First-principles data

DFT-r2SCAN gives CaCO₃-IIIb (P1̄) a largest ωLO among the polar modes of 1632 1/cm. DFT-r2SCAN predicts that Sr₂ZrSnO₆ (P2₁/c) has a largest ωLO among the polar modes of 728 1/cm. DFT-r2SCAN gives Er₂OS₂ (P2₁/c) a largest ωLO among the polar modes of 509 1/cm. r2SCAN+U and HSE06 gives CoRh2TiO6 (R3) a largest ωLO among the polar modes of 697 1/cm. DFT-r2SCAN predicts that Zr₃O₃N₂ (Cmc2₁) has a largest ωLO among the polar modes of 863 1/cm. r2SCAN and r2SCAN+rVV10 predicts that SrCaP2 (P-62m) has a largest ωLO among the polar modes of 307 1/cm. r2SCAN and r2SCAN+rVV10 gives SrSc₂Se₄ (Cmcm) a largest ωLO among the polar modes of 311 1/cm. DFT-r2SCAN gives Ag3Cu3P2S8 (P1) a largest ωLO among the polar modes of 527 1/cm. r2SCAN and HSE06 gives CaZr2IrO8 (Cmmm) a largest ωLO among the polar modes of 805 1/cm. DFT-r2SCAN predicts that BaTe₄O₉ (C2/c) has a largest ωLO among the polar modes of 793 1/cm. r2SCAN and r2SCAN+rVV10 predicts that SiP (R-3m) has a largest ωLO among the polar modes of 508 1/cm. DFT-r2SCAN predicts that Sr2TaN3 (Cmc21) has a largest ωLO among the polar modes of 887 1/cm. DFT-r2SCAN gives perovskite SmScO₃ a largest ωLO among the polar modes of 676 1/cm. DFT-r2SCAN gives LiCa₃SbO₆ (R3̄c) a largest ωLO among the polar modes of 728 1/cm. DFT-r2SCAN gives Ca₄NF₅ (Immm) a largest ωLO among the polar modes of 558 1/cm. DFT-r2SCAN predicts that ordered BeGe₀.₅Si₀.₅P₂ (I4̄) has a largest ωLO among the polar modes of 617 1/cm. r2SCAN and r2SCAN+rVV10 gives InSe₃ (P1) a largest ωLO among the polar modes of 251 1/cm. r2SCAN and r2SCAN+rVV10 predicts that AuBr (P4₂/ncm) has a largest ωLO among the polar modes of 239 1/cm. r2SCAN+U and HSE06 gives KBaFeO₃ (Cmce) a largest ωLO among the polar modes of 783 1/cm. r2SCAN+U and HSE06 predicts that Na4Mn2O5 (Fddd) has a largest ωLO among the polar modes of 678 1/cm. DFT-r2SCAN predicts that Ba2Ta6O15(SeO3)2 (C2/m) has a largest ωLO among the polar modes of 1013 1/cm. DFT-r2SCAN predicts that Lu₃Y₅O₁₂ (P1) has a largest ωLO among the polar modes of 622 1/cm. DFT-r2SCAN gives CsCl-type SrO a largest ωLO among the polar modes of 461 1/cm. In experiments on SrO (cubic, Fm-3m), the zone-centre LO phonon is 487 cm⁻¹. r2SCAN and HSE06 predicts that Na₂Cu₂TeO₆ (C2/m) has a largest ωLO among the polar modes of 731 1/cm. DFT-r2SCAN predicts that Ga8SbAs7 (F-43m) has a largest ωLO among the polar modes of 278 1/cm. DFT-r2SCAN gives Sr3YIrO6 (R-3c) a largest ωLO among the polar modes of 601 1/cm. DFT-r2SCAN gives Y₂(CN₂)₃ (C2/m) a largest ωLO among the polar modes of 2262 1/cm. DFT-r2SCAN predicts that Zr₂Pd₂GaSb (I4̄2d) has a largest ωLO among the polar modes of 230 1/cm. r2SCAN+U+rVV10 and HSE06 gives FeBr₃ (R3̄) a largest ωLO among the polar modes of 269 1/cm. DFT-r2SCAN gives BaLu₂O₄ (Fd3̄m) a largest ωLO among the polar modes of 541 1/cm. r2SCAN+U+rVV10 and HSE06 predicts that ZnCr2F12 (P-1) has a largest ωLO among the polar modes of 807 1/cm. r2SCAN and r2SCAN+rVV10 gives tetradymite-type Bi₂Te₂Se a largest ωLO among the polar modes of 158 1/cm.